DFT results

With r2SCAN meta-GGA, we obtain for YOF [Fddd] a hole effective mass along the a axis of 1.5 m_0, a m_h* along c of 1.9 m_0 and an effective mass of holes in the b direction of 5.7 m_0.
With r2SCAN+rVV10, we obtain for Rb2Tl2GeO4 [P21/m] an effective mass of holes at 2° to the c-axis of 1.4 m_0, an effective mass of holes in the b direction of 2.3 m_0 and an effective hole mass along a direction tilted 2° from the normal to the b–c plane of 2.7 m_0.
Calculations on WO3 [P21/c] with r2SCAN meta-GGA yield a hole effective mass along the a axis of 2.0 m_0 and an effective mass of holes in the b direction of 2.2 m_0.
Calculations on C12H14Cu3N16O6 [P-1] with r2SCAN+rVV10 yield a m_h* (4° from a) of 1.4 m_0 and a hole effective mass m_h* at 3° to the [111] axis of 6.5 m_0.
With r2SCAN+rVV10, we obtain for La4Te3S4 [C2/m] a hole effective mass m_h* at 4° to the [10−1] axis of 0.51 m_0, a hole effective mass m_h* at 4° to the [101] axis of 1.1 m_0 and an effective mass of holes in the b direction of 5.5 m_0.
Calculations on Na14Mg2O9 [P-3] with r2SCAN meta-GGA yield a m* of holes parallel to the (001) plane of 23 m_0.
With r2SCAN+U, we obtain for CoGaRhO4 [P4122] a m* of holes parallel to the (001) plane of 2.6 m_0 and a m_h* along c of 3.0 m_0.
With r2SCAN+U, we obtain for LiCrGeO4 [Imma] an effective mass of holes in the b direction of 1.9 m_0 and a hole effective mass along the a axis of 3.9 m_0.
With r2SCAN meta-GGA, we obtain for TlInF4 [C2/c] an effective mass of holes at 8° to the c-axis of 1.1 m_0, an effective mass of holes in the b direction of 2.2 m_0 and an effective hole mass along a direction tilted 8° from the normal to the b–c plane of 6.6 m_0.
Calculations on TlBaIO6 [P-31c] with r2SCAN meta-GGA yield a m* of holes parallel to the (001) plane of 11 m_0 and a m_h* along c of 10 m_0.
With r2SCAN meta-GGA, we obtain for Ba2Np2O7 [Imma] a hole effective mass along the a axis of 2.1 m_0, an effective mass of holes in the b direction of 4.8 m_0 and a m_h* along c of 9.5 m_0.
With r2SCAN+U+rVV10, we obtain for NaCaCrCl6 [P-31c] a m* of holes parallel to the (001) plane of 8.8 m_0 and a m_h* along c of 4.4 m_0.